Simulation summary

According to r2SCAN, tetragonal Sn2GaGe in No. 122 has a bare intraband plasma frequency ħω_p of 4.32 eV, a lowest of the three principal unscreened plasma energies of 4.17 eV, a lowest-energy plasmon of 13.68 eV, a total solar absorptance of an opaque surface of 54 %, a light transmittance τv of a 10 nm layer of 47 % and a width of the hyperbolic region of 0.00 eV.
According to r2SCAN shifted to the HSE06 gap + spin-orbit coupling, tetragonal Pt2ZrMgSb2 in No. 122 has a calculated E_onset − Eg of 0.14 eV, a photon energy hν at the 10 per micron onset of direct absorption of 1.40 eV, an absorption coefficient at 589 nm from direct transitions of 28 per μm and an ideal PCE at 0.5 μm absorber thickness (direct transitions only) of 11.3 %.
At the r2SCAN level, Y6MnSn2S14 in P3 shows a me* of 1.60 m_e.
According to r2SCAN, hexagonal Al3MnY3Si2 in No. 189 has an electric field gradient Vzz at Al of -1.80 ×10²¹ V/m², an Al-site field-gradient asymmetry parameter of 0.35, a magnitude of CQ(Al) of 6.40 MHz, a highest Al NQR frequency of 1.87 MHz, an electric field gradient Vzz at Si of -3.31 ×10²¹ V/m² and a Si-site field-gradient asymmetry parameter of 0.00.
According to r2SCAN, orthorhombic Ga3Ag2Mg in No. 26 has an interband ε2 at 3 eV of 10 and an interband ε2 at 5 eV of 2.6.
According to r2SCAN, Zr2Fe3Ru in P63/mmc has an interband ε2 at 3 eV of 18 and an interband ε2 at 5 eV of 11.
According to r2SCAN+rVV10, monoclinic GaHSe in No. 8 has a density-of-states mass md* for holes of 4.2 m_e, a Nv at 300 K of 2.1e+20 cm^-3 and a VB1–VB2 splitting of 0.60 eV.
According to r2SCAN shifted to the HSE06 gap, rhombohedral K2PtI6O18 in No. 148 has a n⊥c (λ = 589 nm) of 2.12 and a refractive index at 589 nm for light polarized along c of 2.17.
At the r2SCAN level, orthorhombic Pd3Ba2P in No. 25 shows an electric field gradient Vzz at P of -3.75 ×10²¹ V/m² and a P-site field-gradient asymmetry parameter of 0.61.
At the r2SCAN level, tetragonal Al2Cu4Ca in No. 139 shows a magnitude of CQ(Cu) of 10.9 MHz, a highest Cu NQR frequency of 5.48 MHz, an electric field gradient Vzz at Al of -0.24 ×10²¹ V/m², an Al-site field-gradient asymmetry parameter of 0.00, a magnitude of CQ(Al) of 0.844 MHz and a highest Al NQR frequency of 0.253 MHz.
At the r2SCAN level, Mg4PdCu in I422 shows an average QTAIM charge of Mg of 1.32 e, an average QTAIM charge of Pd of -3.10 e and an average QTAIM charge of Cu of -2.18 e.
According to HSE06, monoclinic Sc2DyTl3S6 in No. 12 (remark: 4f levels left out) has a calculated smallest direct gap of 2.24 eV, a calculated band gap with SOC of 1.44 eV and a calculated smallest same-k valence-to-conduction gap with SOC of 2.06 eV.
At the r2SCAN+rVV10 level, Ca(ClO4)2·4H2O in P-1 shows a formation energy of -0.94 eV atom⁻¹. Experiment gives it a formation enthalpy of -1949 kJ/mol for Ca(ClO4)2(H2O)4.
At the r2SCAN+U level, CsLiNpCl6 in P-31c shows a nearest-neighbour bond length d(Li–Cl) of 2.60 Å, a nearest-neighbour bond length d(Np–Cl) of 2.62 Å and a nearest-neighbour bond length d(Cs–Cl) of 3.49 Å.
At the r2SCAN level, rhombohedral InAg3F6 in No. 167 shows a number of 2p electrons per fluorine atom in filled states of 5.6 and a mean energy of the filled fluorine 2p states measured from the valence band edge of -3.89 eV.
According to r2SCAN, MnCu6Au5 in Immm has a Js of 0.28 T and a degree of spin polarisation at the Fermi energy of -13 %.
According to r2SCAN, tetragonal In3Pd4Sr2Ge in No. 115 has a volume-normalised absorption cross-section of a small spherical particle in water over 400–700 nm of 37 μm²/μm³ and a volume-normalised absorption cross-section of a small spherical particle in water over 700–1350 nm of 3.6 μm²/μm³.
According to HSE06, monoclinic K5NaCe2S6O24 in No. 12 has a largest magnitude of the magnetisation integrated over one Ce-centred atomic sphere of 0.96 μB.
At the r2SCAN level, monoclinic AgNa3F7 in No. 8 shows an electron effective mass me* along the b direction of 5.8 m_e, an electron effective mass me* at 7° from the (001) normal of 6.0 m_e and an electron effective mass in a direction tilted 7 degrees from the a axis of 6.9 m_e.
At the r2SCAN+rVV10 level, cubic InTlFr2Cl6 in No. 225 shows a nearest-neighbour bond length d(In–Cl) of 2.52 Å, a nearest-neighbour bond length d(Tl–Cl) of 2.99 Å and a nearest-neighbour bond length d(Fr–Cl) of 3.90 Å.
At the r2SCAN level, rhombohedral Al6ZnAg12 in No. 148 shows a real part of the dielectric function at 633 nm of -18 and an ε″(633 nm) of 18.
According to r2SCAN, monoclinic SnGa2Au8 in No. 12 has a density of electronic states at εF of 0.35 per eV per atom.
At the r2SCAN + spin-orbit coupling level, orthorhombic Zr2CuAcN4 in No. 63 shows a valence-band spin-splitting energy of 0.00 meV, a valence-band spin-splitting strength αv of 0.00 eV Å, a conduction band spin-splitting energy of 0.00 meV and a k-linear conduction-band spin-splitting coefficient of 0.00 eV Å.
According to r2SCAN, La3AlSn in C2/m has a N(EF) with SOC of 0.56 per eV per atom.
At the r2SCAN+rVV10 level, monoclinic C8H10N4NiO6 in No. 14 shows a cell volume per atom of 9.3 Å^3/atom.
At the r2SCAN+U level, Pu4PI5 in C2/m shows a Pu 6d projected DOS at the Fermi level (states/eV per Pu atom) of 0.28, a Pu 5f projected DOS at the Fermi level (states/eV per Pu atom) of 1.81, a P 3p projected DOS at the Fermi level (states/eV per P atom) of 0.065 and an I 5p projected DOS at the Fermi level (states/eV per I atom) of 0.049.
According to r2SCAN, monoclinic Pd8Ge2Se in No. 12 has a real part of the dielectric function at 633 nm of -2.9 and an ε″(633 nm) of 19.
According to r2SCAN, NaSbO2F2 in P21/c has a VB1–VB2 splitting of 0.00 eV.
At the r2SCAN level, orthorhombic AgLaSi2 in No. 63 shows a R(450 nm) of 52 %, a R(550 nm) of 47 %, a R(633 nm) of 49 % and a R(650 nm) of 50 %.
At the r2SCAN level, hP12-WB2 in P63/mmc shows an electric field gradient Vzz at W of -10.8 ×10²¹ V/m² and a W-site field-gradient asymmetry parameter of 0.00.
At the r2SCAN level, LiAcTh2N4 in Cmcm shows a ⟨V_Bader⟩(Li) of 2.9 Å^3, a ⟨V_Bader⟩(Ac) of 23.7 Å^3, a ⟨V_Bader⟩(Th) of 18.9 Å^3 and a ⟨V_Bader⟩(N) of 16.9 Å^3.
At the HSE06 level, Ag2ZrF7 in C2/c shows a calculated energy band gap of 0.76 eV.